Calculated properties

crystal & symmetry & case & functional & remark & result \\
\hline
pristine Rh(111) & - & C atom (bonded to H and 2 C, and to Rh of the surface; C-C 1.44 to 1.46 Å, C-surface Rh 2.20 Å) of intact adsorbed Ru(EtCp)2, coverage 1.01 per nm² & r2SCAN on r2SCAN+rVV10 geometries & partly dissociated, with a bond stretched by over 18% & Bader charge of C (ground state) -0.08 e; Bader charge of C (with the core hole, counting its charge) -1.16 e; adsorbate's gain of Bader electrons with the core hole (which overstates the charge transfer) 0.92 \\
the gas-phase reaction ZrF3Cl → ZrF2Cl + F & - & - & CCSD(T)//PBE0-D3(BJ) & not checked against measurements & bond dissociation enthalpy at 298 K 641.9 kJ/mol \\
gaseous Sr(O2CH) & - & name: (formato)strontium & ωB97X-D3(BJ) & - & Sr-O distance (center to ligand) 2.434 Å; O-Sr-O angle 54 degrees \\
bare W(110) surface & - & reaction MoCl5 → MoCl5* (between the inhibitors) at a full inhibitor layer of iodoethane (bound by EtI → C2H4* + I* + ½ H2; 2.7 per nm²), 1.48 nm² cell, gas at 10 Pa & transition-state theory on r2SCAN+rVV10 & not checked against measurements; from a constrained structure, not a true saddle; the adsorbed precursor is ionized, so this holds only at about one per cell; the inhibitors move aside, over an unknown barrier; the product can fall back, so it assumes a further step that takes 1 s; the top may be a constrained point on the way into the layer; with estimated vibrations & log10 of the net rate per site in s⁻¹, ignoring competing reactions (250 °C) 4.1; log10 of the net rate per site in s⁻¹, ignoring competing reactions (400 °C) 3.8; log10 of the net rate per site in s⁻¹, ignoring competing reactions (550 °C) 0.8 \\
Y2Ir3Ge5 & Ibam & r2SCAN structure, axes c < a < b & r2SCAN with spin–orbit coupling + Boltzmann transport with a constant mean free path & not checked against measurements & transverse orbital magnetoresistance Δρ/ρ (averaged over three axes, with field times mean free path at 100 T nm) 3.4 %; transverse orbital magnetoresistance Δρ/ρ (averaged over three axes, with field times mean free path at 1000 T nm) 83 %; longitudinal orbital magnetoresistance Δρ/ρ (averaged over three axes, with field times mean free path at 100 T nm) 1.4 %; longitudinal orbital magnetoresistance Δρ/ρ (averaged over three axes, with field times mean free path at 1000 T nm) 23 % \\
unsupported (110) nanosheet comprising 8 cationic layers of orthorhombic Pca21-ZrO$_2$ & - & polar axis c, with 3 HF taken up on each face per 37 Å² cell & r2SCAN+rVV10 & not checked against measurements & surface stress along the cell's 5.08 Å edge (positive if tensile) -0.08 N/m; surface stress perpendicular to the cell's 5.08 Å edge (positive if tensile) -0.19 N/m; magnitude of the shear surface stress along the cell's 5.08 Å edge 0.00 N/m \\
amorphous In-Zn oxide (In:Zn = 1:3) & - & O atom (neighbours Zn at 1.93 Å (which has 4 O), Zn at 1.94 Å (4 O), Zn at 1.97 Å (4 O), Zn at 1.97 Å (4 O); 2.82 Å from the defect) at an O vacancy (charge 0; the missing O was bonded to 1 In and 3 Zn; nearest metals Zn at 1.7 Å, In at 1.9 Å, Zn at 2.1 Å, Zn at 2.4 Å and Zn at 3.2 Å) & LAK with a full core hole on r2SCAN geometries & such values missed their lab check; a learned potential made the glass; it may ionize in a larger cell & shift of the onset of the O K-edge absorption (relative to the same atom without the defect) -0.09 eV; shift of the centroid of the O K-edge absorption (relative to the same atom without the defect) 0.07 eV \\
chlorinated monoclinic HfO$_2$($\bar{1}$11) surface at a Cl coverage of 9.2 nm⁻² & - & reaction Hf(CH3)4* → Hf vacancy + Hf(CH3)4(g) at a top Hf atom (originally bonded to 4 O and 3 Cl), 1.31 nm² cell & r2SCAN+rVV10 & not checked against measurements; includes the strain of a crowded layer; may include a rearrangement of the surface & desorption energy of the etch product 1.52 eV \\
the reaction Co(CH3NC(CH3)NCH2)(Me-amd)* → Co(Me-amd)* + CH3NC(CH3)NCH2* on Al/Co-terminated CoAl(110) & - & Me-amd: N,N'-dimethylacetamidinate & RPBE//rev-vdW-DF2 & only an estimate, as no saddle converged & activation barrier from the adsorbed reactant 0.56 eV \\
Si nitride Si-N scission by HCl (Si(OH)$_3$-NHSiH$_3$ cluster, aqueous phase) & - & 3 further explicit waters, etchant at 1 mol/L, its parts already together, an alternative to the lowest path found, direct path with no adduct & LC-ωPBE-D3(BJ)/SMD//B3LYP-D4 & this method missed its lab check; ωB97M-V's Si-N barriers are far below those from measured etch rates & Gibbs energy barrier at 25 °C (largest rise from the reactants or any minimum reached first) 52.7 kJ/mol \\
the gas-phase dissociation BH(NEtMe)⁻ → BH⁻ + NEtMe & - & - & ωB97M-V//ωB97X-D3(BJ) & not checked against measurements; the ion is at best metastable & dissociation energy at 0 K 4.37 eV \\
amorphous phase of In-Ga-Zn-O with 1:1:2 cation stoichiometry & - & Ga atom (bonded to 4 O; 3.74 Å from the defect) at interstitial H (charge +1; as a hydroxyl; nearest metals Zn at 2.4 Å, Zn at 2.6 Å, Zn at 2.9 Å, In at 2.9 Å and In at 3.4 Å) & LAK on r2SCAN geometries & such values missed their lab check; a learned potential made the glass & quadrupole coupling C_Q of ⁷¹Ga -12.1 MHz \\